{"formula": "La₂PdCu (010)", "sg": "#38", "case": "5.9 Å thick film", "xc": "DFT-PBEsol", "surface energy [J/m2]": 1.09}
{"formula": "Ca₂RuZn₆ (0001)", "sg": "#164", "case": "5.8 Å thick film", "xc": "PET-OMAD-S (machine-learned potential)", "surface energy [J/m2]": 0.89}